DFT results

1. Lu3NiPd2Pb3 [P-6, No. 174]: SevenNet-l3i5 (machine-learned potential) formation energy -0.59 eV atom⁻¹
2. Sc3Fe8Ga [R3m]: BLYP (remark: doubtful: it includes the strain energy of another functional's geometry) formation energy -0.19 eV atom⁻¹
3. Sr2Ag2TeSBr2 [Imma, No. 74]: LDA (remark: doubtful: it includes the strain energy of another functional's geometry) formation energy -1.44 eV atom⁻¹
4. PtTeSe3S [P1, No. 1]: optB88-vdW (remark: doubtful: it includes the strain energy of another functional's geometry) formation energy -0.13 eV atom⁻¹